First-principles data

Compound; Space group; System; Method; Remark; Result
Ni5AsTe2; -; P-for-As substitution (P(As)) in a sheet, 1 of 4 replaced; r²SCAN; doubtful: the cells may differ in a second way, such as a distortion that only some of them made, so their differences needn't come from the stated change; "a-axis length 3.850 Å; geometric thickness (center to center of the outermost atoms) 6.107 Å; avg. dopant–NN distance (12 neighbors) 2.479 Å"
TaK3SeTe3; #160; Sb-for-Te substitution (Sb(Te)), 1 of 12 replaced; HISS; -; "computed largest gap near E_F 1.032 eV; computed energy gap between occupied and unoccupied states 0.858 eV; total magnetization of the cell 1 μB; largest atomic spin magnetic moment 0.326 μB"